Computed values

Crystal & System & Method & Remark & Result \\
\hline
amorphous SiO2 with one OH group to six Si (modelled as Si36O75H6) & reaction Si-O + HBr → Si-Br + H-O of one molecule with one Si-O bond, at one 1.63 Å bond picked for a low transition state, with the attacked Si bonded to 4 O, and the leaving O to 2 Si at an angle of 136° to the bond & rev-vdW-DF2 on r2SCAN+rVV10 geometries & barely checked against measurements; the glass is a bond-switching model; probably about 0.2 eV too low, to judge by coupled cluster on molecules & TS energy (relative to the isolated molecule and bare glass) 0.72 eV; activation energy relative to the molecule's lowest-energy state next to the bond 0.88 eV \\
amorphous Zn2SiO4 & reaction Si-O + H2 → Si-H + H-O of one molecule with one Si-O bond, at one 1.68 Å bond picked as typical, with the attacked Si bonded to 4 O, and the leaving O to 1 Si and 3 Zn at angles of 87°, 108° and 108° to the bond & r2SCAN+rVV10 & barely checked against measurements; a learned potential made the glass; other bonds change too; probably about 0.2 eV too low, to judge by coupled cluster on molecules; the search is unsure in glasses with a metal; reducing the cations instead may be far more favourable; the highest of 2 saddles & TS energy (relative to the isolated molecule and bare glass) 2.37 eV; activation energy relative to the molecule's lowest-energy state next to the bond 2.34 eV \\
GeO$_2$ glass & reaction Ge-O + CH3OH → Ge-OCH3 + H-O of one molecule with one Ge-O bond, site selected for a low-lying product state, Ge–O distance 1.77 Å, first shell of 4 O for the attacked Ge and 2 Ge for the leaving O, Ge–O–Ge = 111° & r2SCAN+rVV10 & barely checked against measurements; a learned potential made the glass; other bonds change too; probably about 0.2 eV too low, to judge by coupled cluster on molecules; the attacked bond doesn't fully break & TS energy (relative to the isolated molecule and bare glass) -0.13 eV; activation energy relative to the molecule's lowest-energy state next to the bond 0.92 eV \\
Ge(110), with one H on each top Ge atom & etch step (*Ge)(*GeH)2GeH + Br(g) → (*Ge)(*GeH)2Ge• + HBr(g) (Br• taking H), 1.36 nm² cell & HSE06-D3(BJ)//r2SCAN+rVV10 & this method missed its lab check on barriers; a barrierless path may exist; a higher saddle may lie on the way; a lower path may exist; its electronic state is in doubt; other bonds change too; semilocal DFT tends to lower or remove radicals' barriers; the etchant has already bound at the start; the saddle covers only a later part of the step; the saddle may be that of another motion; without the halogen atom's spin-orbit coupling & transition-state energy minus the sum of the isolated reactant energies -0.47 eV \\
Si(111):F with one F per top Si & etch step F2(g) → F (on a further Si) + F (on its neighbour Si and a further Si), with the surface's Si-Si parted (the first reaction of F2 near the Si-Si back bond of (*Si)3SiF), 1.15 nm² slab cell & rev-vdW-DF2//r2SCAN+rVV10 & r2SCAN+rVV10 missed its lab check on barriers; a structure isn't fully relaxed; another bond may react more easily & relative energy of the transition state, with the separated reactants as zero 0.14 eV \\
Hf$_2$Si$_2$O$_5$N$_2$ glass & reaction Si-N + HCl → Si-Cl + H-N of one molecule with one Si-N bond, one reaction site chosen for its low-lying saddle point, scissile bond 1.75 Å, target Si with a first shell of 2 O and 2 N, leaving N shared by 3 Si at 110° and 120° to the scissile bond & r2SCAN+rVV10 & barely checked against measurements; a learned potential made the glass; other bonds change too; probably about 0.2 eV too low, to judge by coupled cluster on molecules; the search is unsure in glasses with a metal; the attacked bond doesn't fully break; a higher saddle may lie on the way & TS energy (relative to the isolated molecule and bare glass) 1.32 eV \\
ZrO$_2$ glass & reaction Zr-O + CH3OH → Zr-OCH3 + H-O of one molecule with one Zr-O bond, single reaction site picked for a low TS: breaking bond 2.02 Å, first shell of attacked Zr 6 O, first shell of leaving O 3 Zr, angles to the bond at leaving atom 130° and 132° & PBE0-D3(BJ) on r2SCAN+rVV10 geometries & barely checked against measurements; a learned potential made the glass; other bonds change too; probably about 0.2 eV too low, to judge by coupled cluster on molecules; the search is unsure in glasses with a metal; the attacked bond doesn't fully break & TS energy (relative to the isolated molecule and bare glass) 1.09 eV; activation energy relative to the molecule's lowest-energy state next to the bond 0.72 eV \\
(0001) face of alpha-quartz SiO$_2$ bearing 9.7 geminal silanols per square nanometer & etch step (*O)2SiF2 + HCl(g) + NH3(g) → (*O)SiClF2 + *OH + NH3(g) (HCl breaking the Si-O back bond, with NH3 as the proton's relay), A$_{cell}$ = 1.44 nm² & HSE06-D3(BJ)//r2SCAN+rVV10 & r2SCAN+rVV10 missed its lab check on barriers; a higher saddle may lie on the way; the saddle covers only a later part of the step & transition-state energy minus the sum of the isolated reactant energies 0.35 eV \\
GeS$_2$ glass & reaction Ge-S + NH3 → Ge-NH2 + H-S of one molecule with one Ge-S bond, for one 2.15 Å Ge–S bond chosen for its low-energy transition state, attacked Ge coordinated by 3 S, leaving S by 2 Ge, Ge–S–Ge angle 105° & PBE0-D3(BJ) on r2SCAN+rVV10 geometries & barely checked against measurements; a learned potential made the glass; probably about 0.2 eV too low, to judge by coupled cluster on molecules; the highest of 2 saddles & TS energy (relative to the isolated molecule and bare glass) -0.27 eV; activation energy relative to the molecule's lowest-energy state next to the bond 1.77 eV \\
ZnSnO$_3$ glass & reaction Zn-O + NH3 → Zn-NH2 + H-O of one molecule with one Zn-O bond, reaction at one typical 2.09 Å bond, where the attacked Zn has 4 O ligands and the departing O binds 2 Sn and 1 Zn at 95° and 140° to that bond & rev-vdW-DF2 on r2SCAN+rVV10 geometries & barely checked against measurements; a learned potential made the glass; other bonds change too; probably about 0.2 eV too low, to judge by coupled cluster on molecules; the search is unsure in glasses with a metal & TS energy (relative to the isolated molecule and bare glass) 1.90 eV; activation energy relative to the molecule's lowest-energy state next to the bond 0.44 eV \\
Y$_2$Si$_2$O$_7$ glass & reaction Y-O + NH3 → Y-NH2 + H-O of one molecule with one Y-O bond, on average for 3 bonds taken as representative & PBE0-D3(BJ) on r2SCAN+rVV10 geometries & barely checked against measurements; a learned potential made the glass; probably about 0.2 eV too low, to judge by coupled cluster on molecules; the search is unsure in glasses with a metal; at some sites the attacked bond doesn't fully break & TS energy (relative to the isolated molecule and bare glass) 2.34 eV \\
La$_2$Si$_2$O$_7$ glass & reaction Si-O + H2 → Si-H + H-O of one molecule with one Si-O bond, at one typical 1.61 Å bond of the attacked SiO4 unit, leaving O shared by 1 Si and 2 La, its other bonds at 100° and 143° to this one & r2SCAN on r2SCAN+rVV10 geometries & barely checked against measurements; a learned potential made the glass; probably about 0.2 eV too low, to judge by coupled cluster on molecules; the search is unsure in glasses with a metal; the attacked bond doesn't fully break & TS energy (relative to the isolated molecule and bare glass) 2.56 eV \\